TiVCu3In3 in #99 / PBEsol / DOS within ~0.2 eV of E_F: 0.725 states/eV per atom
CoPdTe4 in #10 / LDA / DOS within ~0.2 eV of E_F: 0.416 states/eV per atom
CoAg2Cu in #10 / PBEsol / DOS within ~0.2 eV of E_F: 0.915 states/eV per atom / Fermi velocity averaged over the Fermi surface: 2.966 10⁵ m/s / spin polarization P close to the Fermi level: -68.22 % / largest local magnetic moment (spin contribution): 1.682 Bohr magnetons
HfNb2N3 in #164, in the TiNb2N3 lattice / PBEsol / DOS within ~0.2 eV of E_F: 0.388 states/eV per atom
TaPt3 in Pm-3m / r²SCAN / DOS within ~0.2 eV of E_F: 1.218 states/eV per atom / Fermi velocity averaged over the Fermi surface: 2.632 10⁵ m/s / Voigt–Reuss–Hill shear modulus: 73.59 GPa / VRH Young's modulus: 203.1 GPa / c11: 386.7 GPa / c12: 229.7 GPa
HfPtSi2 in #31 / RPBE / DOS within ~0.2 eV of E_F: 0.302 states/eV per atom
CrTaN2 in #166 / LDA / DOS within ~0.2 eV of E_F: 0.482 states/eV per atom / Fermi velocity averaged over the Fermi surface: 5.361 10⁵ m/s / spin polarization P close to the Fermi level: -4.66 % / largest local magnetic moment (spin contribution): 1.772 Bohr magnetons
CoRuAl2 in #123 / r²SCAN / DOS within ~0.2 eV of E_F: 0.461 states/eV per atom
CaAl2Si2 in P-3m1 / LDA / DOS within ~0.2 eV of E_F: 0.143 states/eV per atom
TiHf2NbSi4 in Pmmm / r²SCAN / DOS within ~0.2 eV of E_F: 0.473 states/eV per atom
Pd2In in P63/mmc / r²SCAN / DOS within ~0.2 eV of E_F: 0.341 states/eV per atom
ordered ReSSe0.5Te0.5 in #156 / PBE / DOS within ~0.2 eV of E_F: 0.837 states/eV per atom / largest local magnetic moment (spin contribution): 0.000 Bohr magnetons / spin polarization P close to the Fermi level: 15.04 %
PtPdNi2Ge4 in #6, (001)-plane biaxial strain: -1% / PBEsol (remark: doubtful: the average over energy may be far from the value at the Fermi level itself, and can even change the other way) / DOS within ~0.2 eV of E_F: 0.301 states/eV per atom
RuW7 in Im-3m / PBEsol / DOS within ~0.2 eV of E_F: 0.689 states/eV per atom
BeGeCTe in #24, (010)-plane biaxial strain: +3% / PBEsol / DOS within ~0.2 eV of E_F: 0.215 states/eV per atom / elastic strain energy: 9.598 meV/atom / mean biaxial stress (tension positive): 3.112 GPa
Co4AgCu3 in #139 / optB86b-vdW / DOS within ~0.2 eV of E_F: 1.065 states/eV per atom / spin polarization P close to the Fermi level: -72.03 % / largest local magnetic moment (spin contribution): 1.697 Bohr magnetons
ScTaGa2As2 in #22, (100) biaxial strain, ε_∥ = +1.5%, ε_⊥ = 0 / PBEsol / DOS within ~0.2 eV of E_F: 0.414 states/eV per atom / elastic strain energy: 6.827 meV/atom / mean biaxial stress (tension positive): 4.295 GPa
L12 MgAg3 / WC / DOS within ~0.2 eV of E_F: 0.283 states/eV per atom / Fermi velocity averaged over the Fermi surface: 12.67 10⁵ m/s
ordered Ta0.2Nb0.8N in #38, (001)-plane biaxial strain: +1.6% / LDA / DOS within ~0.2 eV of E_F: 0.093 states/eV per atom
Ge2Si3C3Sn2 in #160 / r²SCAN+rVV10 / DOS within ~0.2 eV of E_F: 0.155 states/eV per atom
Nb3VCN3 in Pmm2, +1% uniaxial strain along [010] / PBE / DOS within ~0.2 eV of E_F: 0.567 states/eV per atom / elastic strain energy: 1.685 meV/atom / tension-positive uniaxial stress: 5.440 GPa
Ti3CN2 in Immm, -1.2% biaxial strain in the (010) plane / WC / DOS within ~0.2 eV of E_F: 0.354 states/eV per atom
Ti2Ru4PtAl3 in R3m, +3% uniaxial strain along [0001] / PBE / DOS within ~0.2 eV of E_F: 0.361 states/eV per atom / elastic strain energy: 9.783 meV/atom / tension-positive uniaxial stress: 7.309 GPa
Hf2ZrRuN4 in #47, in the Hf2TiRuN4 lattice / PBEsol / DOS within ~0.2 eV of E_F: 0.342 states/eV per atom